{"compound": "As dangling bond backed by one each of Al, Ga and In, with an O atom added, near the interface of Al₂O₃ on As-terminated In₀.₅Ga₀.₅As(001)", "system": "in In₀.₅Ga₀.₅As, 0.8 Å from the lower As-terminated In₀.₅Ga₀.₅As(001)/Al₂O₃ interface (no. 2)", "method": "HISS", "remark": "one site in one model; shallow levels aren't counted; a lower structure may be missing; the passivant also bonds to other atoms", "energetically favoured charge state with E_F at the top of the In₀.₅Ga₀.₅As valence band [e]": 1, "q (E_F at In₀.₅Ga₀.₅As CBM) [e]": -1}